Computed values

According to r2SCAN, an O atom (bonded to 2 In and 1 Ga at 1.84 to 2.29 Å) in amorphous InGaZnO4 generated with a cooling rate of 270 K/ps (defect-free, quenched sample 6) (remark: such values missed their lab check; a learned potential made the glass) has a C_Q(¹⁷O) of 5.91 MHz and a η (EFG) of 0.63.
According to r2SCAN+rVV10, the etch step F2(g) → F (on a further Si and a further Si) + F (on a further Si), with the surface's Si-Si parted (the first reaction of F2 near the Si-Ge back bond of (*Ge)(*Si)(*SiH)SiH; Ge in place of one of the site's Si neighbours) on Si(100)-(2×1) slab fully H-capped at the dimers, one H per dimer atom (1.18 nm² cell) (remark: not checked against measurements) has a reaction energy from the separated reactants to the product of -5.62 eV.
According to HSE06, an Os atom occupying a Si lattice site in quartz (SiO2) (P3221) (charge +1, spin 1/2, about C2 symmetry, nucleus: Si with 4 O at 1.59 to 1.67 Å, 3.15 Å from the atom with the most spin, mean of 2 alike) has a net spin within the atom's Voronoi cell of 0.005 electrons, a l = 0 projected spin population in the atom's PAW sphere of 0.001 electrons, a PAW-sphere p spin population of the atom of 0.003 electrons and an atomic d spin population ρd (PAW sphere) of 0.002 electrons.
According to r2SCAN+rVV10, aminated monoclinic HfO2(001), with 3.8 bridging NH2 and 3.8 bridging OH per nm², after replacing 3.8 NH2 per nm² by Br (1.05 nm² cell) (remark: from a provisional projection; the starting surface has a lower form) has a ⟨ICOHP⟩ of intact Hf–O back bonds, before modification, surface Hf sites taking up 1 added Br of -5.11 eV and a back-bond strength as mean ICOHP after modification, intact Hf–O bonds of surface Hf bonded to 1 added Br of -4.91 eV.